Calculated properties

r2SCAN+rVV10 predicts that one Ne atom in amorphous Al3O3N (at one cell's bottleneck, in a ring of 5 Al, 1 N and 4 O atoms, centred 1.07 Å from the nearest atom of the undisturbed glass, closest contact Ne to Al 2.10 Å) (remark: a learned potential made the glass; bonds of the glass change) has a jump length across the barrier of 2.3 angstrom, a greatest start-to-end displacement of an atom of the glass matrix in the activated hop of 1.5 angstrom, a single-hop migration barrier from the shallower site (coarser settings) of 0.40 eV and an ETS − E(deeper site) for that single hop at coarser settings of 1.98 eV.

HSE06 on r2SCAN geometries predicts that InGaZnO₄ in the R3m structure with 11.1% Ce occupancy of the Zn positions (dopant density 1.4×10²¹ cm⁻³) (crystalline, Ga and Zn in distinct layers, ordered neutral dopants, lattice constants fixed at pristine r2SCAN values, SOC neglected) (remark: not checked against measurements) has a computed mean energy of the majority-spin Ce f level in the gap (above the valence band edge) of 2.81 eV, a computed bottom of the majority-spin Ce f level in the gap (above the valence band edge) of 2.80 eV, a computed top of the majority-spin Ce f level in the gap (above the valence band edge) of 2.81 eV, a filling of the majority-spin Ce f level in the gap of 100 % and a share on Ce of the majority-spin Ce f level in the gap of 98 %.

r²SCAN gives Al on Ga's site next to interstitial Li in beta-Ga2O3 in C2/m (charge +1, on the Ga site with 6 O at 1.94 to 2.07 Å) a Bader effective charge of an individual Ga atom at a distance of 3.7 Å from the defect center of 1.97 e, a Bader effective charge of an individual O atom at a distance of 4.7 Å from the defect center of -1.30 e and a Bader effective charge of an individual O atom at a distance of 5.2 Å from the defect center of -1.30 e.

r²SCAN predicts that a Si atom occupying an Al lattice site (SiAl) in corundum (Al₂O₃) (net spin moment: 0 μB for charge +1, 1 μB for charge 0) (remark: one charge is never the lowest (negative U); from an extrapolated curve; such values missed their lab check) has a lattice relaxation energy in charge state 0, starting from the relaxed structure of charge state +1 of 2.09 eV and a HR factor, q = 0, starting at the q = +1 geometry of 41.

HSE06 predicts that Ga_Al near the Al₂O₃/GaN(0001) interface (4.8 Å into amorphous Al₂O₃ from interface 1 (Ga face, (0001), of GaN), site bonded to 4 O) (remark: one site in one model; one charge is only metastable; the glass itself may hold the carrier; this method missed its lab check) has a defect level (0/-2) above EV of a-Al₂O₃ of 4.36 eV and a trap depth below the conduction band of amorphous Al₂O₃, 0/-2 transition of 1.08 eV.

harmonic transition-state theory on RPBE//rev-vdW-DF2 gives the decomposition of SiBr₂Cl* into SiBr₂* and Cl* over the Mo/Si-terminated (110) facet of MoSi₂ in its tetragonal phase (remark: the saddle has no imaginary mode on a rigid slab) a log10 of the forward rate constant in s⁻¹ at 200 °C of 9.6, a log10 of the forward rate constant in s⁻¹ at 300 °C of 10.1, a log10 of the forward rate constant in s⁻¹ at 400 °C of 10.5 and a log10 of the reverse rate coefficient in s⁻¹ per surface site at 300 °C, for unit coverages of the reacting species of 8.3.

HSE06 predicts that vacant N site near the boundary between SiO₂ and GaN(11̄00) (1.7 Å into the GaN from interface 1, site bonded to 4 Ga) (remark: one site in one model; one charge is only metastable; this method missed its lab check) has a thermodynamic charge-state transition energy (-2/-3) from the valence band top of GaN of 4.51 eV, an E_CBM(GaN) − ε(-2/-3) of -1.30 eV, a defect level (-2/-3) above EV of a-SiO₂ of 5.40 eV and a trap depth below the conduction band of amorphous SiO₂, -2/-3 transition of 2.07 eV.

rev-vdW-DF2 gives CH₃CH(CH₃)OH adsorbed on Ti₅Si₃(0001) exposing both Si and Ti atoms (remark: the program warned about an electronic state) a ΔZPVE on adsorption of 0.03 eV, a Bader charge on the adsorbate (net) of -0.01 e, a work function change upon adsorption at one adsorbate per 1.44 nm² of -0.77 eV and a highest harmonic vibrational frequency of the adsorbate of 3608 cm^-1.

HISS gives interstitial O near the interface of amorphous HfO2 on amorphous Al2O3 (0.3 Å into the amorphous Al2O3 from interface 2, bonded to 2 Al + 1 Hf at charge 0, bonded to 2 Al + 1 Hf at charge -2, Fermi level at the VBM of amorphous HfO2, against O2 molecules) (remark: one site in one model; not checked against measurements) a formation energy of the 0 charge state of 0.28 eV and a formation energy of the -1 charge state of 3.48 eV.

optB88-vdW on rev-vdW-DF2 geometries predicts that an ordered monolayer of the amine C12H27N (R-NH2 → RNH2*, R = dodecyl) on clean palladium (111) surface (1-molecule cell, 5.09 molecules/nm²) (remark: this kind of calculation missed its lab check; r2SCAN+rVV10's magnetism here may be an artefact; such changes were mostly too negative; noisy by about 0.05 eV) has a WF shift vs. uncoated substrate of -3.24 eV.

HSE06 on r2SCAN geometries predicts that an O atom (bonded to 4 In; 3.47 Å from the defect) at two interstitial H from a split H2 (charge 0; as one H on metal and a hydroxyl; the metals nearest to either H are In at 1.7 Å, Zn at 2.5 Å, Ga at 2.6 Å, In at 2.6 Å and Ga at 3.0 Å) in a-In–Ga–Zn–O with cation ratio In:Ga:Zn = 2:1:1 (remark: such values missed their lab check; a learned potential made the glass; the structure isn't a minimum in HSE06; the sign means little, as η is near 1) has a ¹⁷O quadrupolar coupling constant C_Q of 2.71 MHz.

ωB97M-V/SMD//B3LYP-D4 predicts that Ge-Ge bond cleavage by HF in the germanium cluster model Ge(GeH₃)(OH)₂-GeH₃ in water (1 further explicit water, etchant at 1 mol/L, an alternative to the lowest path found, direct path with no adduct) (remark: this method missed its lab check; ωB97M-V's barriers for Ge and SiGe are far above those from measured etch rates) has an effective activation Gibbs energy at 25 °C (maximum rise above the lowest preceding minimum, reactants included) of 194.6 kJ mol⁻¹.

PBEsol gives Nb5 cluster adsorbed on clean GaN(101̄0) (lowest-energy geometry found, no chemical reaction with the support) (remark: the same calculation in r2SCAN+rVV10 missed its lab check; a larger cell may hold a lower, longer shape; rests on an intact structure that is metastable against reacting with the surface) a ΔE of fission into supported clusters of size 3 and 2 of 1.68 eV.

PBEsol ΔSCF on r2SCAN+rVV10 geometries predicts that a surface Ru atom (bonded to 4 H and 9 Ru, and to Si of the adsorbate; 0.3 Å above the adsorbate-free surface's top heavy atom; one of 2 alike) beside intact adsorbed SiH3(NEt2) on Ru(0001) with 1 ML of H in fcc sites (θ = 0.99 nm⁻²) (remark: its lab check passed, but had no case like this) has a Ru 3d5/2 core-level binding energy (CLBE, Fermi-level reference, aligned to one measured peak) of 279.92 eV and a Ru 3d5/2 relative binding energy (substrate line set to zero) of -0.07 eV.

CCSD(T)//ωB97X-D3(BJ) predicts that the gas-phase electron-impact dissociative ionization WCl₄(OH) + e⁻ → Cl⁺ + WCl₃(OH) + 2e⁻ (remark: not checked against measurements) has a thermodynamic threshold (T = 0 K) of 16.06 eV.

DD-RSH-CAM gives a Ru atom occupying a Sb lattice site (RuSb) in stibnite (Sb₂S₃) (at the 4c position, 5 × S at ⟨d⟩ = 2.70 Å) (remark: this charge state isn't settled) a shortest Ru–S separation, defect charge -1 of 2.26 angstrom, an off-center displacement of Ru (charge state -1) of 0.30 angstrom, a shortest Ru–S separation, defect charge -3 of 2.33 angstrom and an off-center displacement of Ru (charge state -3) of 0.36 angstrom.

HSE06 predicts that chlorine substituting for oxygen in amorphous gallium zinc oxide with Ga:Zn = 5:1 (3-fold O site, pre-defect distances 1.81/1.92 Å to Ga and 2.02 Å to Zn) (remark: a learned potential made the glass; not checked against measurements; one site in one model; the ion has left its site, so it's more like an interstitial near a neutral vacancy; includes a lasting rearrangement of the glass) has an Ec − ε(+1/-1) of -0.21 eV.

r²SCAN predicts that an In atom (bonded to 5 O; to 4 O without the defect; 3.43 Å from the defect) at interstitial H (charge +1; as a hydroxyl; nearest metals In at 2.6 Å, In at 2.7 Å, In at 2.8 Å, In at 2.9 Å and In at 3.0 Å) in amorphous In-Zn-O with In:Zn = 5:1 (remark: not checked against measurements; a learned potential made the glass; without the cell's charged background, about 0.2 eV higher per unit of positive charge; with the core hole its sign may differ) has an In 1s binding energy shift in the initial-state approximation, relative to the In mean in the pristine film of 0.71 eV and an initial-state ΔBE(In 1s) vs. the same atom without the defect of 0.00 eV.

rev-vdW-DF2 predicts that SnSSe stacked AbC BaC on a SnS₂ layer, its S side down and Se side up (S-Sn-Se) (site order bottom to top, uppercase = anion, coherently strained layers) (remark: not checked against measurements; sensitive to the choice of valence shells) has a ΔE vs. AbC AcB stacking of -4.75 meV per unit cell and a perpendicular distance between facing atomic planes of neighbouring layers of 2.891 angstrom.

r2SCAN ΔSCF on r2SCAN+rVV10 geometries predicts that an F atom (bonded to 2 Mo of the surface) of reacted ClF3 (split into Cl (on Mo) and 3 × F (on Mo)) on Mo(110), with half a layer of O in threefold hollows (2×1) (coverage 0.89 per nm²) (remark: its lab check passed, but had no case like this; other products may be lower) has a F 1s core-level binding energy (CLBE, Fermi-level reference, aligned to one measured peak) of 684.12 eV.

HSE06//r2SCAN+rVV10 gives the reaction O(g) → O(surface) on 21.7 O per nm² adsorbed on fully Cl-capped Ge(111) (one Cl on every topmost Ge) (in-plane supercell area: 1.25 nm2) (remark: r2SCAN+rVV10 missed its lab check on metals; a rebuilt layer, which a real surface needn't reach) a coverage-averaged reaction energy, 0 → this coverage of -5.09 eV.

HSE06 on r2SCAN+rVV10 geometries gives Sr/W co-substituted Pca2₁ ZrO₂ (Sr on 3.12% of cation sites, W on 3.12% of cation sites) (zero stress, one Zr₃₀SrWO₆₄ SQS supercell, coherent switching path through the t-phase) (remark: not checked against measurements) a polarisation switching barrier of 30.5 meV per formula unit.

DD-PBE0 on HSE06 geometries predicts that Ni on Si's site in Si2N2O in Cmc21 (charge -2, spin 1, about C1 symmetry, nucleus: Ni with 1 O at 1.88 Å and 3 N at 1.93 to 1.96 Å, part of the defect and with the most spin) (remark: transition-metal guests' couplings missed their lab check; much of the isotropic part may be the PAW potential's error; the orbital term is left out, and may be large) has an A_iso(⁶¹Ni) of 50.1 MHz.

ωB97M-V/C-PCM//B3LYP-D4 predicts that the aqueous Si-Si bond oxidation reaction Si(SiH₃)₂(OH)-SiH₃ + H₂O₂ (cluster model of silicon) (with 4 extra water molecules treated explicitly, 1 mol L⁻¹ etchant, oxidation via a multistep mechanism) (remark: this method missed its lab check; the change with temperature is unreliable) has a per-bond log10 TST rate (rate in s⁻¹) for 1 M etchant at T = 80 °C of -3.1.

LDA on r2SCAN+rVV10 geometries gives a shorted capacitor of polar (Pca21) Hf0.5Zr0.5O2 (001) on Ti-ended TiN(111) and under W(110) (8 cation planes thick, ordered alloy, rock-salt TiN and bcc W strained to fit the film, abrupt single-domain model, polarization counted from cubic fluorite, polarized toward the top interface) (remark: not checked against measurements) an internal electric field along the film normal (positive along the polarization) of 4.9 MV/cm.

RPBE//rev-vdW-DF2 gives SiH3Cl adsorbed on Si-terminated CoSi2(111) precovered with 2.7 Me-amd per nm² (1.49 nm² cell, Me-amd: N,N'-dimethylacetamidinate) (remark: the same calculation in rev-vdW-DF2 missed its lab check on clean surfaces; the layer has a lower arrangement that the search missed; the clean surface's cell may differ in width) a change in E_ads with respect to the pristine surface (positive = less strongly bound) of 0.28 eV.

r2SCAN+rVV10 gives wurtzite ZnO with Cd on 8.33% of the cation sites ((0001) film at -3% biaxial strain, one quasi-random Zn44Cd4O48 cell, lowest unconstrained path found for polarization reversal in 48 formula units) a transition-state cell volume normalized per cation site of 23.96 Å3, a c/a ratio at the transition state of 1.755 and a computed band gap (at the transition state) of 0.95 eV.

r²SCAN gives Ti_Co at the coincidence interface of B20 CoSi(001) with O-terminated α-quartz SiO₂(0001) (interfacial solute density of one atom per 1.54 nm², 8:7 surface cells in coincidence at 0°, SiO₂ side strained by 2.9% and 1.8%) (remark: not checked against measurements; an idealized interface, with no sites tried inside the SiO2; the partner has distorted; r2SCAN probably overstates its magnetism; the host has moments that may be an artifact; the interface was relaxed in a higher electronic state) an impurity segregation energy at the most favourable site with respect to a substitutional lattice site in bulk CoSi (negative = exothermic) of -2.59 eV.

HSE06 ΔSCF on r2SCAN+rVV10 geometries predicts that a surface Ti atom (bonded to 5 O, and to F of the adsorbate; 2.4 Å below the adsorbate-free surface's top heavy atom) beside reacted F2 (split into 2 × F (on Ti)) on chlorinated rutile TiO2(110), with 2.6 terminal Cl and 2.6 bridging Cl per nm² (θ = 0.87 nm⁻²) (remark: its lab check passed, but had no case like this; its calibration, in a metal, may not carry over; other products may be lower; less sure for a transition metal in a compound) has a Ti 2p3/2 binding energy (referenced to the vacuum level of the adsorbate-free surface, calibrated to one measured line) of 464.58 eV.

HSE06 gives the Ag–H complex (Ag_Zn–Hᵢ) in O1 Zn1 (charge +1, spin 1/2, about Cs symmetry, nucleus: O with 4 Zn at 1.99 to 2.00 Å, 2.99 Å from the atom with the most spin) (remark: sensitive to the k-mesh) a smallest-magnitude principal value of the ¹⁷O hyperfine tensor of -1.98 MHz, an intermediate-magnitude principal value of the ¹⁷O hyperfine tensor of -2.07 MHz, an oxygen-17 hyperfine interaction tensor eigenvalue farthest from zero of -7.19 MHz and a core spin-polarisation contribution to A_iso(¹⁷O) of 1.23 MHz.

HSE06 predicts that amorphous indium tin zinc oxide (In:Sn:Zn = 1:1:1 in atomic ratio) with interstitial hydrogen (averaged over 3 sites with the hydroxyl O coordinated by 1 In and 2 Zn, EF at the CBM, referenced to ½H₂) (remark: a learned potential made the glass; not checked against measurements) has an energy required to form the defect in charge state +1 of -1.07 eV.

r²SCAN gives an O atom (bonded to 1 In and 3 Ga at 1.97 to 2.16 Å) in amorphous In-Ga-O with In:Ga = 1:1 (undefected host, quenched structure no. 5) (remark: such values missed their lab check; a learned potential made the glass) a ¹⁷O quadrupolar coupling constant C_Q of 1.73 MHz and an EFG asymmetry parameter η of 0.44.